Calculated properties

Formula; Symmetry; Case; Method; Remark; Result
ZrMn2Pd9; P4/mmm; Zn_Pd (site 4 of 4), site fraction 1/18; PBEsol; -; "density of states within about 0.4 eV of the Fermi energy 0.580 states/eV per atom; spin polarisation in the vicinity of the Fermi level 22.37 %; net spin magnetic moment per cell 16.54 μ_B; largest on-site spin moment 3.893 μ_B"
Pt5NiP; P4/mmm; Sb_P, site fraction 1/4; BLYP; "not the ground state; doubtful"; density of states within about 0.4 eV of the Fermi energy 1.110 states/eV per atom
HfNi2Si2; I4/mmm; Pt_Ni, site fraction 1/10; r2SCAN; -; density of states within about 0.4 eV of the Fermi energy 0.513 states/eV per atom
CaCuIn2; Cmcm; Zr_Ca, site fraction 1/8; vdW-DF2; -; density of states within about 0.4 eV of the Fermi energy 0.410 states/eV per atom
Ba2IrO4; I4/mmm; Ca_Ba, site fraction 1/10; PBEsol; -; density of states within about 0.4 eV of the Fermi energy 0.473 states/eV per atom
Bi6SbAs3Se4; P1; -; LDA; -; density of states within about 0.4 eV of the Fermi energy 0.313 states/eV per atom
D022 VAl3; I4/mmm; Au substituting for V, 20% Au; HSE12s+SOC; -; density of states within about 0.4 eV of the Fermi energy 0.265 states/eV per atom
Pt3Au; R-3m; neutral C interstitial, 36-atom cell; r2SCAN; -; density of states within about 0.4 eV of the Fermi energy 0.995 states/eV per atom